When BaNa$_{4}$O$_{3}$ in C2/m (element: Na, temperature: 600, vacancies: 2) is calculated with PET-MAD, by classical dynamics, the log₁₀ of the sodium self-diffusion coefficient (or its upper limit) from molecular dynamics with a universal machine-learning potential at 600 K with 2% of Na sites vacant is -6.61 cm²/s, the log₁₀ σ_Na (ionic, 600 K, 2% of Na sites vacant, universal-potential MD, value or upper limit) is -1.15 S/cm and the Na diffusion activation energy E$_{a}$ (2% of Na sites vacant, MD with a universal MLIP) is 0.52 eV. We ran PET-MAD, by classical dynamics on CsNa2PO4 in Cmcm (element: Na, temperature: 600, vacancies: 2) (remark: an upper limit) and found that its log₁₀ of the sodium self-diffusion coefficient (or its upper limit) from molecular dynamics with a universal machine-learning potential at 600 K with 2% of Na sites vacant is -7.21 cm²/s and its log₁₀ σ_Na (ionic, 600 K, 2% of Na sites vacant, universal-potential MD, value or upper limit) is -2.54 S/cm. When WNa$_{4}$O$_{5}$ in P-1 (element: Na, temperature: 600, vacancies: 2) is calculated with PET-MAD, by classical dynamics (remark: an upper limit), the log₁₀ of the sodium self-diffusion coefficient (or its upper limit) from molecular dynamics with a universal machine-learning potential at 600 K with 2% of Na sites vacant is -7.99 cm²/s and the log₁₀ σ_Na (ionic, 600 K, 2% of Na sites vacant, universal-potential MD, value or upper limit) is -3.00 S/cm. We ran PET-MAD, by classical dynamics on Na3MoO4Cl in P4/nmm (element: Na, temperature: 600, vacancies: 2) (remark: an upper limit) and found that its log₁₀ of the sodium self-diffusion coefficient (or its upper limit) from molecular dynamics with a universal machine-learning potential at 600 K with 2% of Na sites vacant is -7.26 cm²/s and its log₁₀ σ_Na (ionic, 600 K, 2% of Na sites vacant, universal-potential MD, value or upper limit) is -2.55 S/cm. When SnIn$_{2}$Na$_{2}$O$_{6}$ in C2/m (element: Na, temperature: 600, vacancies: 2) is calculated with PET-MAD, by classical dynamics, the log₁₀ of the sodium self-diffusion coefficient (or its upper limit) from molecular dynamics with a universal machine-learning potential at 600 K with 2% of Na sites vacant is -6.52 cm²/s, the log₁₀ σ_Na (ionic, 600 K, 2% of Na sites vacant, universal-potential MD, value or upper limit) is -1.67 S/cm and the Na diffusion activation energy E$_{a}$ (2% of Na sites vacant, MD with a universal MLIP) is 0.39 eV.